Computed values

When tetragonal MgNiGa (I4mm) is calculated with HISS, the lowest optical phonon at the zone centre (negative if imaginary) is 162.3 cm⁻¹.

We ran DFT (PBEsol) on cubic NiAlP (F$\bar{4}$3m) and found that its bulk modulus is 147 GPa.

We ran HSE06 hybrid DFT on rhombohedral ordered CrTe$_{1.25}$Se$_{0.75}$ (R3) and found that its net moment is 0.9 μB/atom.

We ran DFT-LDA on Zr4InSiC2 (No. 187) (remark: doubtful: it includes the strain energy of another functional's geometry) and found that its energy of formation is -0.8 eV/atom.

We ran HSE06+D3(BJ) on tetragonal P$_3$S$_3$O$_2$ (I4/mmm) and found that its volume is 14 Å³/atom.

When LiAu2Sn (Fm-3m) is calculated with r2SCAN+rVV10, the density of states within about 0.2 eV of the Fermi level is 0.268 states/eV per atom.

When cubic ordered FrCl$_{0.25}$Br$_{0.75}$ (Pm$\bar{3}$m) is calculated with HSE06 hybrid DFT, the bulk modulus is 11 GPa.

We ran r2SCAN+D3(BJ) on rhombohedral LuZnAsO (R$\bar{3}$m) and found that its energy of formation is -2.0 eV/atom.